According to HSE06 hybrid DFT, the (100) face of tetragonal TaPd (space group P4/nmm) (film 4.9 angstroms in thickness) has a theoretical band gap of 0.00 eV. At the PBEsol+DMFT level, the (100) face of orthorhombic Cr5Co (space group Cmmm) (film 4.0 angstroms in thickness) shows a theoretical band gap of 0.00 eV. According to r2SCANh, trigonal ScAl2In3N6 (space group P31m) has a theoretical band gap of 2.39 eV. According to r2SCAN+D3(BJ)-ATM, the (11-20) face of trigonal lithium hexafluorozirconate (film 5.0 angstroms in thickness) has a theoretical band gap of 7.09 eV.